compound & space group & functional & excess enthalpy over a mechanical mixture of I4/mmm Rb$_2$CdCl$_2$Br$_2$ and I4/mmm K$_2$CdCl$_2$Br$_2$ [meV per atom] \\
\hline
KRb3Cd2Cl4Br4 & Amm2 & hybrid DFT (HSE06) & 0.704 \\